First-principles data

formula; space group; case; theory; formation energy E_f [eV]
YRh₂NiSi₂; Imma, no. 74; neutral missing Y atom (VY), 36-atom simulation cell, with respect to the elemental phases; PET-OMAD-S (machine-learned potential); 3.7